Simulation summary

Formula, Case, Functional, Remark, Result
reaction Al(acac)(CH3)2* → Al(acac)(CH3)* + CH3* on Al/Ir-terminated IrAl(110), acac: acetylacetonate, harmonic transition-state theory on RPBE//rev-vdW-DF2, -, "300 °C reverse rate constant per site at unit coverages, log10(k/s⁻¹) 3.2; log10 of the reactive sticking coefficient at 300 °C -15.6"
the reaction CH3NH2* → CH3NH* + H* on Si-terminated NbSi2(10-12), -, harmonic transition-state theory on RPBE//rev-vdW-DF2, -, "300 °C reverse rate constant per site at unit coverages, log10(k/s⁻¹) -0.3; log10 of the reactive sticking coefficient at 300 °C -7.6"
reaction Rh(Me-amd)(CO)2* → Rh(CO)2* + Me-amd* on Si-terminated MnP-type RhSi(011) (axes b < a < c), "Me-amd: N,N'-dimethylacetamidinate", harmonic transition-state theory on RPBE//rev-vdW-DF2, "a lower minimum than the products' lies just after the saddle; no saddle, as the path falls straight to the products", "300 °C reverse rate constant per site at unit coverages, log10(k/s⁻¹) 2.4"
the reaction Al(CH3CH(CH2)CH3)3* + RhF6* → Al(CH3CH(CH2)CH3)3F* + RhF5* on Al/Rh-terminated RhAl(110), -, harmonic transition-state theory on optB88-vdW//rev-vdW-DF2, "the same calculation in rev-vdW-DF2 missed its lab check on barriers; no saddle, as the path falls straight to the products; further bonds break past the saddle", "300 °C reverse rate constant per site at unit coverages, log10(k/s⁻¹) -24.2"
MoO2(NH2)Cl* → MoO2(NH)Cl* + H* on the Mo/N-terminated β-Mo2N(001) surface, -, harmonic transition-state theory on optB88-vdW//rev-vdW-DF2, the same calculation in rev-vdW-DF2 missed its lab check on barriers; the program warned about an electronic state, "300 °C reverse rate constant per site at unit coverages, log10(k/s⁻¹) 3.3"
the reaction RhCp(CO)2* → Rh(cyclo[CCHCHCHCH])(CO)2* + H* on Rh(111), -, harmonic transition-state theory on r2SCAN+rVV10//rev-vdW-DF2, the same calculation in rev-vdW-DF2 missed its lab check on barriers; a ligand is bound by another atom than usual; it probably has a faster way to split; the slab's lower magnetic state isn't used, "300 °C reverse rate constant per site at unit coverages, log10(k/s⁻¹) 0.3"
"*SiClOH → *SiOH + *Cl on t-MoSi2(112) (tetragonal phase, Si-terminated)", -, harmonic transition-state theory on r2SCAN+rVV10//rev-vdW-DF2, the same calculation in rev-vdW-DF2 missed its lab check on barriers; the surface itself rearranges; a lower minimum than the products' lies just after the saddle, "300 °C reverse rate constant per site at unit coverages, log10(k/s⁻¹) 6.7"
reaction MoO2Cl2* + Si* → MoO2Cl* + SiCl* on Mo(110) precovered with 16.9 Si per nm², simulation cell of 1.12 nm² in the surface plane, harmonic transition-state theory on r2SCAN+rVV10//rev-vdW-DF2, the same calculation in rev-vdW-DF2 missed its lab check on clean surfaces' barriers; the surface itself rearranges, "300 °C reverse rate constant per site at unit coverages, log10(k/s⁻¹) -0.4"
*SiH2F2 → *SiH2F + *F on C54-TiSi2(111) (Si-terminated), -, harmonic transition-state theory on RPBE//rev-vdW-DF2, -, "300 °C reverse rate constant per site at unit coverages, log10(k/s⁻¹) 6.2; log10 of the reactive sticking coefficient at 300 °C -13.0"
step NH3* + I* → NH2* + HI* on TaSi2(10-12) with Si termination, -, harmonic transition-state theory on r2SCAN+rVV10//rev-vdW-DF2, the same calculation in rev-vdW-DF2 missed its lab check on barriers, "300 °C reverse rate constant per site at unit coverages, log10(k/s⁻¹) 7.9"
reaction TiBr4* + Al* → TiBr3* + AlBr* on Al-terminated γ-TiAl(110), -, harmonic transition-state theory on r2SCAN+rVV10//rev-vdW-DF2, the same calculation in rev-vdW-DF2 missed its lab check on barriers; the energy of spin polarization is rev-vdW-DF2's; the slab's lower magnetic state isn't used, "300 °C reverse rate constant per site at unit coverages, log10(k/s⁻¹) 5.6"
the reaction RuHCl(CO)3* → RuCl(CO)3* + H* on Ru(0001), -, harmonic transition-state theory on RPBE//rev-vdW-DF2, -, "300 °C reverse rate constant per site at unit coverages, log10(k/s⁻¹) 8.5"
*CH3CNCH2 → *CH2CNCH2 + *H on theta-CuAl2(001) (Al-terminated), -, harmonic transition-state theory on r2SCAN+rVV10//rev-vdW-DF2, the same calculation in rev-vdW-DF2 missed its lab check on barriers; the surface itself rearranges, "300 °C reverse rate constant per site at unit coverages, log10(k/s⁻¹) 3.3"
formation of SiI* and Me-amd* from SiIN(C(CH3)(NCH3))(CH3)* on the Ni-terminated (100) facet of δ-Ni2Si (indexed with b < a < c), "Me-amd: N,N'-dimethylacetamidinate", harmonic transition-state theory on r2SCAN+rVV10//rev-vdW-DF2, the same calculation in rev-vdW-DF2 missed its lab check on barriers; a bond is so stretched that an adsorbate may be little more than its pieces, "300 °C reverse rate constant per site at unit coverages, log10(k/s⁻¹) 6.7"
the reaction Al(Me-amd)(CH3)2* → Al(Me-amd)(CH3)* + CH3* on Co(0001), "Me-amd: N,N'-dimethylacetamidinate", harmonic transition-state theory on RPBE//rev-vdW-DF2, "an earlier saddle may be higher; only an estimate, as no saddle converged", "300 °C reverse rate constant per site at unit coverages, log10(k/s⁻¹) -0.5; log10 of the reactive sticking coefficient at 300 °C -21.6"
CH3N(C)CH2CHNC(ads) → CH3N(C)CH2CH(ads) + CN(ads) on mixed-terminated (Al/Co) CoAl(110), -, harmonic transition-state theory on RPBE//rev-vdW-DF2, the program warned about an electronic state, "300 °C reverse rate constant per site at unit coverages, log10(k/s⁻¹) 1.5"
SiH2Cl2* → SiH2Cl* + Cl* on Co-precovered Co/Si-terminated CoSi(100) (20.5 Co/nm²), simulation cell of 1.17 nm² in the surface plane, harmonic transition-state theory on rev-vdW-DF2, this method missed its lab check on clean surfaces' barriers; an adsorbed state may be short-lived; the saddle is mainly another motion than the bond's breaking; further bonds break past the saddle, "300 °C reverse rate constant per site at unit coverages, log10(k/s⁻¹) -9.3"
the reaction CH3CH* → CH2CH* + H* on Si-terminated tetragonal WSi2(112), -, harmonic transition-state theory on RPBE//rev-vdW-DF2, -, "300 °C reverse rate constant per site at unit coverages, log10(k/s⁻¹) 3.3"
the reaction Si2H6* → SiH3SiH2* + H* on Cu(111), -, harmonic transition-state theory on r2SCAN+rVV10//rev-vdW-DF2, the same calculation in rev-vdW-DF2 missed its lab check on barriers; it probably has a faster way to split, "300 °C reverse rate constant per site at unit coverages, log10(k/s⁻¹) 10.6; log10 of the reactive sticking coefficient at 300 °C 0.0"
surface decomposition of CH2N* to HCN* + H* on the Al termination of Al3Ta(110), -, harmonic transition-state theory on r2SCAN+rVV10//rev-vdW-DF2, the same calculation in rev-vdW-DF2 missed its lab check on barriers; a lower minimum than the products' lies just after the saddle, "300 °C reverse rate constant per site at unit coverages, log10(k/s⁻¹) 7.9"
decomposition of adsorbed SiI3OC(CH3)(CHC(CH3)(O)) to adsorbed SiI2OC(CH3)(CHC(CH3)(O)) and an adsorbed iodine atom on the silicon-terminated (011) surface of PtSi (indexed with b < a < c), -, harmonic transition-state theory on optB88-vdW//rev-vdW-DF2, "the same calculation in rev-vdW-DF2 missed its lab check on barriers; the barrier may be too low, as DFT didn't follow the whole path", "300 °C reverse rate constant per site at unit coverages, log10(k/s⁻¹) -0.3; log10 of the reactive sticking coefficient at 300 °C 0.0"
dissociation of adsorbed SiHI3 into adsorbed SiHI2 and I on Ni/Si-terminated NiSi(010) (b < a < c setting), -, harmonic transition-state theory on RPBE//rev-vdW-DF2, a bond is so stretched that an adsorbate may be little more than its pieces; a reactant or product has no intact minimum, "300 °C reverse rate constant per site at unit coverages, log10(k/s⁻¹) 10.8"
surface decomposition of CH3NC(CH3)N* to CH3NC(CH2)N* + H* on the Al termination of RuAl(100), -, harmonic transition-state theory on rev-vdW-DF2, this method missed its lab check on barriers, "300 °C reverse rate constant per site at unit coverages, log10(k/s⁻¹) 1.6"
the reaction IrCl* → Ir* + Cl* on Ir(111) precovered with 16.5 Si per nm², 1.03 nm² cell, harmonic transition-state theory on rev-vdW-DF2, "this method missed its lab check on clean surfaces' barriers; the surface itself rearranges; the layer has a lower arrangement that the search missed; the saddle has no imaginary mode on a rigid slab; counts from the reactant's rearranged layer; the top may be too high, as its layer is in a higher form than the reactant's; the layer is metastable", "300 °C reverse rate constant per site at unit coverages, log10(k/s⁻¹) 3.8"
conversion of surface-bound TiCpCl3 and Al(CH3)2 into surface-bound TiCpCl2 and Al(CH3)2Cl on aluminum-terminated Al3Ti(110), -, harmonic transition-state theory on optB88-vdW//rev-vdW-DF2, the same calculation in rev-vdW-DF2 missed its lab check on barriers; an adsorbate has partly split; further bonds break past the saddle, "300 °C reverse rate constant per site at unit coverages, log10(k/s⁻¹) 6.1"
surface step WCl5* + Si* → WCl4* + SiCl* on the (110) face of tungsten, -, harmonic transition-state theory on rev-vdW-DF2, "this method missed its lab check on barriers; only an estimate, as no saddle converged", "300 °C reverse rate constant per site at unit coverages, log10(k/s⁻¹) 4.5"